DFT results

r2SCAN+rVV10 predicts that the (102) tetragonal ordered ZnSn0.5Si0.5As2 surface (space group I-42m, No. 121) has a surface energy of 0.84 J/m².
r2SCAN meta-GGA predicts that the (211) cubic AlAuY2 surface (space group Fm-3m, No. 225) has a surface energy of 1.19 J/m².
r2SCAN+rVV10 gives the (001) tetragonal PbPt2SnTi2 surface (space group P-4m2, No. 115) (remark: may be polar) a surface energy of 2.00 J/m².
r2SCAN meta-GGA gives the (001) surface of Mg2PdO4 (space group Imma) a surface energy of 1.20 J/m².
r2SCAN meta-GGA gives the (110) triclinic HgO48Pb16Zr15 surface (space group P1, No. 1) (remark: perhaps lowered by a distortion) a surface energy of 0.79 J/m².
r2SCAN meta-GGA gives the (101) surface of TiTa2Co2CuInSn2 (space group Imm2) (no spin) (remark: may be polar) a surface energy of 2.01 J/m².
r2SCAN meta-GGA predicts that the (210) orthorhombic ordered Mg0.5Cd0.5S surface (space group Pna2_1, No. 33) has a surface energy of 0.53 J/m².
r2SCAN meta-GGA gives the (10-1) monoclinic ordered Hf2IrPdSnSb0.5As0.5 surface (space group C2, No. 5) a surface energy of 1.86 J/m².